DFT results

The (010) surface of Sc3InAlN5 (Cm) (8.9 Å film) was studied in r2SCAN meta-GGA, where its electron affinity (EA) equals 2.21 eV.